crystal; method; remark; migration barrier of the pair of substitutional W and a vacancy on Ru sites (along [1-210]) [eV]; migration barrier of the pair of substitutional W and a vacancy on Ru sites (along [10-1-2]) [eV]
boundary diffusion of W in hcp Ru along the (101̄1)[12̄10] symmetric tilt boundary; DFT (PBEsol); the same calculation in r2SCAN missed its lab check; 2.08; 2.74